{"formula": "Be9Te6Se2Br2", "sg": "P-4m2", "case": "(001) surface", "xc": "r²SCAN+rVV10", "ionisation energy I at the semilocal level [eV]": 5.52, "EA (semi-local DFT) [eV]": 3.19}
{"formula": "half-Heusler HfIrSb", "sg": "F-43m", "case": "(110) surface", "xc": "r²SCAN+rVV10", "ionisation energy I at the semilocal level [eV]": 4.46, "EA (semi-local DFT) [eV]": 3.08}